{"formula": "monoclinic Br2 Cl1 N1 Y2", "sg": "C2/m, monoclinic", "case": "at a temperature of 300 K", "xc": "r²SCAN+rVV10", "median speed (heat carriers along the worst direction) [km/s]": 1.2, "median lifetime (heat carriers along the worst direction) [ps]": 23}
{"formula": "rhombohedral CdBr2 (cadmium bromide)", "sg": "R-3m, rhombohedral", "case": "at a temperature of 300 K", "xc": "r²SCAN+rVV10", "median speed (heat carriers along the worst direction) [km/s]": 1.0, "median lifetime (heat carriers along the worst direction) [ps]": 31}
{"formula": "ε-Bi2O3", "case": "at a temperature of 300 K", "xc": "r²SCAN", "median speed (heat carriers along the best direction) [km/s]": 1.4, "median lifetime (heat carriers along the best direction) [ps]": 7.4}
{"formula": "orthorhombic As1 Au1 S1", "sg": "Pca21, orthorhombic", "case": "at a temperature of 300 K", "xc": "r²SCAN+rVV10", "median speed (heat carriers along the worst direction) [km/s]": 0.97, "median lifetime (heat carriers along the worst direction) [ps]": 76}
{"formula": "Bi2W2O9", "sg": "Pbcn", "case": "at 300 K", "xc": "r²SCAN", "median speed (heat carriers along the worst direction) [km/s]": 2.0, "median lifetime (heat carriers along the worst direction) [ps]": 9.6}
{"formula": "orthorhombic C1 Ce2 Cl1 N3", "sg": "Cmmm, orthorhombic", "case": "at a temperature of 300 K", "xc": "r²SCAN", "median speed (heat carriers along the best direction) [km/s]": 1.9, "median lifetime (heat carriers along the best direction) [ps]": 5.3}
{"formula": "tetragonal LiBeP (lithium beryllium phosphide)", "sg": "P4/nmm, tetragonal", "case": "at a temperature of 600 K", "xc": "r²SCAN", "median speed (heat carriers along the worst direction) [km/s]": 3.3, "median lifetime (heat carriers along the worst direction) [ps]": 1.8}
{"formula": "orthorhombic LaCrS3 (lanthanum chromium sulfide)", "sg": "Pnma, orthorhombic", "case": "at a temperature of 300 K", "xc": "r²SCAN", "median speed (heat carriers along the best direction) [km/s]": 2.0, "median lifetime (heat carriers along the best direction) [ps]": 7.4}
{"formula": "monoclinic Na2Ca3Br8 (sodium calcium bromide)", "sg": "C2/m, monoclinic", "case": "at a temperature of 300 K", "xc": "r²SCAN+rVV10", "median speed (heat carriers along the best direction) [km/s]": 1.1, "median lifetime (heat carriers along the best direction) [ps]": 5.9}
{"formula": "CaV4O9", "sg": "P4/n", "case": "at 600 K", "xc": "r²SCAN+U", "median speed (heat carriers along the worst direction) [km/s]": 2.0, "median lifetime (heat carriers along the worst direction) [ps]": 4.9}
{"formula": "trigonal Ag1 O6 Ru1 Te1", "sg": "P-31c, trigonal", "case": "at a temperature of 600 K", "xc": "r²SCAN", "median speed (heat carriers along the worst direction) [km/s]": 1.2, "median lifetime (heat carriers along the worst direction) [ps]": 4.8}
{"formula": "monoclinic As3 Ge2 Si1", "sg": "C2/m, monoclinic", "case": "at a temperature of 600 K", "xc": "r²SCAN+rVV10", "median speed (heat carriers along the worst direction) [km/s]": 0.81, "median lifetime (heat carriers along the worst direction) [ps]": 34}
{"formula": "hexagonal Ag1 Ce3 Ge1 S7", "sg": "P63, hexagonal", "case": "at a temperature of 300 K", "xc": "r²SCAN", "median speed (heat carriers along the worst direction) [km/s]": 1.6, "median lifetime (heat carriers along the worst direction) [ps]": 14}
{"formula": "TlCuZrS3", "sg": "Cmcm", "case": "at 300 K", "xc": "r²SCAN", "median speed (heat carriers along the worst direction) [km/s]": 1.4, "median lifetime (heat carriers along the worst direction) [ps]": 25}
{"formula": "monoclinic Ho2 O6 S1", "sg": "C2/c, monoclinic", "case": "at a temperature of 300 K", "xc": "r²SCAN", "median speed (heat carriers along the best direction) [km/s]": 1.8, "median lifetime (heat carriers along the best direction) [ps]": 5.1}
{"formula": "TiSe5", "sg": "Cmcm", "case": "at 600 K", "xc": "r²SCAN+rVV10", "median speed (heat carriers along the worst direction) [km/s]": 1.8, "median lifetime (heat carriers along the worst direction) [ps]": 15}
{"formula": "tetragonal Bi2 Cl1 Nd1 O4", "sg": "P4/mmm, tetragonal", "case": "at a temperature of 300 K", "xc": "r²SCAN", "median speed (heat carriers along the worst direction) [km/s]": 1.0, "median lifetime (heat carriers along the worst direction) [ps]": 20}
{"formula": "monoclinic N2 S2 Se1 Y4", "sg": "C2/m, monoclinic", "case": "at a temperature of 600 K", "xc": "r²SCAN", "median speed (heat carriers along the worst direction) [km/s]": 2.1, "median lifetime (heat carriers along the worst direction) [ps]": 6.6}
{"formula": "monoclinic Rh1 S4 Sb1", "sg": "C2/m, monoclinic", "case": "at a temperature of 300 K", "xc": "r²SCAN+rVV10", "median speed (heat carriers along the worst direction) [km/s]": 1.5, "median lifetime (heat carriers along the worst direction) [ps]": 87}
{"formula": "orthorhombic Ge1 S1 Sb1", "sg": "Pnna, orthorhombic", "case": "at a temperature of 600 K", "xc": "r²SCAN+rVV10", "median speed (heat carriers along the best direction) [km/s]": 1.6, "median lifetime (heat carriers along the best direction) [ps]": 17}
{"formula": "monoclinic InBr3 (indium bromide)", "sg": "C2/m, monoclinic", "case": "at a temperature of 300 K", "xc": "r²SCAN+rVV10", "median speed (heat carriers along the best direction) [km/s]": 1.2, "median lifetime (heat carriers along the best direction) [ps]": 11}
{"formula": "orthorhombic WTe2 (tungsten telluride)", "sg": "Pmn21, orthorhombic", "case": "at a temperature of 600 K", "xc": "r²SCAN+rVV10", "median speed (heat carriers along the worst direction) [km/s]": 1.1, "median lifetime (heat carriers along the worst direction) [ps]": 65}
{"formula": "BaCoP2O7", "sg": "P-1", "case": "at 600 K", "xc": "r²SCAN+U", "median speed (heat carriers along the best direction) [km/s]": 1.9, "median lifetime (heat carriers along the best direction) [ps]": 2.0}
{"formula": "brannerite-type MgV2O6", "sg": "C2/m, monoclinic", "case": "at a temperature of 300 K", "xc": "r²SCAN+rVV10", "median speed (heat carriers along the worst direction) [km/s]": 1.8, "median lifetime (heat carriers along the worst direction) [ps]": 3.5}